Computed values

1. hexagonal La2O3, H at an interstitial site adjacent to H at an interstitial site, charge -1, spin 1/2, about C2 symmetry, nucleus: H with 6 O at 2.55 to 2.56 Å and 6 La at 2.63 to 2.66 Å, part of the defect, 3.96 Å from the atom with the most spin: HSE (remark: this charge is never the stable one) ¹H isotropic hyperfine coupling constant 1.24 MHz, ¹H dipolar hyperfine coupling T (A∥ = a_iso + 2T) 1.08 MHz, integrated spin magnetization in the atom's Voronoi volume 0.000 electrons
2. baddeleyite (ZrO2), H at an interstitial site adjacent to the O vacancy, charge -2, spin 1/2, on the O site with 4 Zr at a mean 2.21 Å, about C1 symmetry, nucleus: H with 2 Zr at 1.98 to 2.07 Å and 1 O at 2.27 Å, part of the defect, 3.49 Å from the atom with the most spin: r²SCAN on HSE06 geometries ¹H isotropic hyperfine coupling constant 4.69 MHz, ¹H dipolar hyperfine coupling T (A∥ = a_iso + 2T) 1.70 MHz, integrated spin magnetization in the atom's Voronoi volume 0.015 electrons
3. 4H-SiC, H at an interstitial site adjacent to a Mg-on-Si substitution, 4H polytype, charge +1, spin 1, on the quasi-cubic site of Si, about Cs symmetry, nucleus: H with 1 C at 1.09 Å, part of the defect, 4.47 Å from the atom with the most spin: DD-PBE0 on HSE06 geometries ¹H isotropic hyperfine coupling constant -2.15 MHz, ¹H dipolar hyperfine coupling T (A∥ = a_iso + 2T) 0.71 MHz, integrated spin magnetization in the atom's Voronoi volume 0.000 electrons
4. diamond cubic Si, H at an interstitial site adjacent to substitutional C, charge 0, spin 1/2, about C3v symmetry, nucleus: H with 1 C at 1.12 Å, part of the defect, 2.14 Å from the atom with the most spin: DD-PBE0 on HSE06 geometries ¹H isotropic hyperfine coupling constant -20.1 MHz, ¹H dipolar hyperfine coupling T (A∥ = a_iso + 2T) 15.7 MHz, integrated spin magnetization in the atom's Voronoi volume 0.120 electrons